Calculated properties

formula & symmetry & functional & Debye temperature from elastic wave velocities [K] \\
\hline
Mg2SeTe & No. 166 & WC & 325.3 \\
Na3ClBr2 & No. 164 & DFT-PBEsol & 239.8 \\
NaCdPS4 & I-4 & DFT-PBEsol & 129.0 \\
LiYTe2 & R3m & rVV10 & 96.83 \\